Calculated properties

| Formula | Case | Theory | Remark | Result |
|---|---|---|---|---|
| amorphous 5:1:6 indium-gallium-zinc oxide | O atom (bonded to 3 In and 1 Zn; 2.69 Å from the defect) at interstitial H (charge -1; as H on metal; nearest metals Zn at 1.7 Å, Zn at 1.9 Å, In at 2.3 Å, Zn at 2.5 Å and Zn at 3.1 Å) | r2SCAN meta-GGA | such values missed their lab check; a learned potential made the glass; usually not the lowest form at this charge; includes a lasting rearrangement of the glass; the sign means little, as η is near 1 | oxygen-17 quadrupolar coupling C_Q -2.58 MHz; ηQ 1 |
| the Si vacancy on Pd-terminated Fe2P-type Pd2Si(11-20) | ideal cut, lowest-energy termination | DFT (PBEsol) | not checked against measurements; its lowest form is Pd vacancy plus Pd on Si's site; this ideal face wouldn't be stable in equilibrium; the crystal distorts easily, so it may depend on the cell | 300 °C effective formation energy referred to the bulk crystal at stoichiometry 1.12 eV |
| a single Ru adatom on Ta(110) with Mn in a quarter of its top layer | - | DFT (PBEsol) | not checked against measurements; the clean slab's structure differs between functionals; the added element's arrangement is assumed | activation energy for adatom hopping along the easiest direction 1.199 eV; activation energy for adatom exchange with a surface atom 0.310 eV |
| (101)-oriented alpha-cristobalite SiO2 with a silanol number of 4.9 OH/nm2 (all single silanols) | reaction O-H* + AlBr3 → O-AlBr2* + HBr (first ligand exchange), simulation cell of area 1.63 nm² | r2SCAN+rVV10 | not checked against measurements | adsorption energy E_ads of the reactant (negative = exothermic) -1.70 eV; reaction energy from separated reactants to separated products -1.30 eV; ΔE (separated reactants → adsorbed products, before desorption) -1.65 eV; energy change on desorption of the product molecule (adsorbed → gas) 0.35 eV |